{"compound": "YSc₄AlN₆", "space_group": "P3m1, #156", "method": "MACE-MPA-0 (machine-learned potential)", "elastic stiffness c44 [GPa]": 133.4, "Poisson's ratio (Hill)": 0.206, "isotropic aggregate VP [km/s]": 9.052, "transverse elastic wave velocity in the polycrystal [km/s]": 5.507, "Debye temperature derived from elastic moduli [K]": 802.0}